{"formula": "amorphous indium gallium zinc oxide with an atomic ratio of In:Ga:Zn = 3:2:1", "case": "O atom (bonded to 2 In and 1 Ga; 1.71 Å from the defect) at interstitial H (charge -1; as a hydroxyl; nearest metals In at 2.5 Å, In at 2.6 Å, Ga at 2.6 Å, In at 2.6 Å and In at 2.8 Å)", "xc": "DFT-r2SCAN", "remark": "not checked against measurements; a learned potential made the glass; it may ionize in a larger cell; metals trap two of the electrons, and in HSE06 such forms are almost never as stable as charge +1; without the cell's charged background, about 0.2 eV higher per unit of positive charge; with the core hole its sign may differ", "initial-state O 1s core-level binding energy shift relative to the O average in the defect-free film [eV]": 0.09, "defect-induced initial-state shift in the O 1s binding energy of the same atom [eV]": 0.11}
{"formula": "amorphous indium gallium zinc oxide with an atomic ratio of In:Ga:Zn = 1:3:6", "case": "O atom (bonded to 2 Ga and 1 Zn; 3.45 Å from the defect) at an O vacancy (charge 0; the missing O was bonded to 4 Zn; nearest metals Zn at 1.6 Å, Zn at 1.8 Å, Zn at 1.8 Å, Zn at 2.9 Å and Zn at 3.1 Å)", "xc": "DFT-r2SCAN", "remark": "not checked against measurements; a learned potential made the glass; with the core hole its sign may differ", "initial-state O 1s core-level binding energy shift relative to the O average in the defect-free film [eV]": 0.31, "defect-induced initial-state shift in the O 1s binding energy of the same atom [eV]": -0.11}